First-principles data

Compound & Symmetry & System & Functional & Remark & Result \\
\hline
Y3Ag2In & P4/mmm & (101) surface, 10.3 Å film & hybrid DFT (HSE06) & - & E$_{vac}$ − E$_F$ 3.42 eV \\
RaAg2SiSe4 & I222 & (001) surface, 8.4 Å film & DFT (r2SCAN) & - & average nearest-neighbor distance ⟨d$_{NN}$⟩ 2.503 angstrom; extent of the slab's atomic coordinates along the surface normal 6.936 angstrom; shortest interatomic contact 2.276 angstrom \\
Ag5Cu4 & I4mm & - & DFT (r2SCAN) & - & average DOS within approximately ±0.4 eV of the Fermi level 0.278 states/eV per atom \\
hexagonal AuCu$_3$ & No. 194 & Mn$_\text{Cu}$ center, 1/18 substitution & hybrid DFT (HSE06) & - & substitutional energy -0.32 eV \\
h-YInO$_3$ & - & Nb$_\text{In}$ center, 1/6 substitution & DFT (r2SCAN) & - & substitutional energy -1.75 eV \\
Y3MnAl3Si2 & P-62m & - & DFT (PBEsol) & not the ground state & bulk modulus K 98 GPa \\
hexagonal Mg$_3$In & No. 194 & Ge$_\text{In}$ center, 1/12 substitution & DFT (r2SCAN) & doubtful & substitutional energy 0.24 eV \\
tetragonal Mg$_2$ZnN$_2$(110) & No. 139 & 8.8 Å slab & rev-vdW-DF2 & - & IP 4.56 eV \\
orthorhombic WPt$_2$ & No. 71 & - & AM05 & - & average DOS within approximately ±0.4 eV of the Fermi level 0.530 states/eV per atom \\
rhombohedral ordered CdS$_{0.75}$Se$_{0.25}$ & No. 160 & Hg$_\text{Cd}$ center (site 1 of 8), 1/24 substitution & DFT (PBEsol) & - & substitutional energy 0.90 eV \\
monoclinic Ti$_5$Zn$_2$Ga$_5$ & No. 12 & Ta$_\text{Ti}$ center (next to 6 Ga, 2 Ti and 4 Zn), with 20% tantalum & DFT (r2SCAN) & - & unit-cell parameter a 13.66 angstrom; b-axis lattice constant 4.078 angstrom; c 8.501 angstrom; average distance from the dopant site to its 12 nearest neighbors 2.814 angstrom; ΔV$_{atom}$/V$_{atom}$ 0.353 % \\
VCr4Ir5 & P4/mmm & - & DFT (PBEsol) & - & bulk modulus K 330 GPa \\
alpha-quartz GeO$_2$ & - & Ir$_\text{Ge}$ center, 1/9 substitution & hybrid DFT (HSE06) & doubtful & substitutional energy 6.04 eV \\
monoclinic BaCa$_2$Mg$_9$ & No. 12 & Cu$_\text{Mg}$ center (site 2 of 3), 1/27 substitution & DFT (r2SCAN) & - & average DOS within approximately ±0.4 eV of the Fermi level 0.599 states/eV per atom \\
hexagonal MoIr$_3$ & No. 194 & Zn$_\text{Ir}$ center, 1/18 substitution & SOGGA & doubtful: it includes the strain energy of another functional's geometry & substitutional energy 0.85 eV \\
CuMnBiSe3 & P21/m & - & PBEsol+DMFT & not the ground state & largest lasting magnetic moment of any d shell in the paramagnetic regime 4.779 μ_B; largest equal-time local magnetic moment of any d shell 4.803 μ_B \\
Co3B & Pnma & (100) surface, 7.6 Å film & hybrid DFT (HSE06) & doubtful: it includes the strain energy of another functional's geometry & surface energy σ 2.05 J/m2 \\
tetragonal FeRhSe$_2$ & No. 115 & sheet, 1 ML & r²SCAN-L & - & average DOS within approximately ±0.2 eV of the Fermi level 0.436 states/eV per atom \\
tetragonal CaPtSiGe$_2$ & No. 107 & - & DFT (PBEsol) & - & average DOS within approximately ±0.4 eV of the Fermi level 0.318 states/eV per atom \\
trigonal Hf$_2$Zr$_2$NbS$_{10}$ & No. 164 & neutral V$_\text{Zr}$ center, 45-atom supercell & DFT (LDA) & doubtful: the cells may differ in a second way, such as a distortion that only some of them made, so their differences needn't come from the stated change & average DOS within approximately ±0.4 eV of the Fermi level 0.158 states/eV per atom \\
monoclinic K$_4$Sc$_2$In$_2$PO$_7$ & No. 8 & closely spaced dopants & DFT (r2SCAN) & - & binding energy E$_b$ of the defect pair (negative for attraction) -2.050 eV \\
trigonal HfTiGe & No. 157 & Ta$_\text{Hf}$ center, 1/9 substitution & SevenNet-0 (machine-learned potential) & - & substitutional energy 0.57 eV \\
trigonal Ra$_2$SrCd$_6$As$_6$ & No. 162 & - & hybrid DFT (HSE06) & - & calculated energy band gap 0.74 eV \\
orthorhombic La$_8$Sb$_2$Se$_5$S & No. 69 & closely spaced dopants & DFT (LDA) & doubtful: it includes the strain energy of another functional's geometry & binding energy E$_b$ of the defect pair (negative for attraction) -0.011 eV \\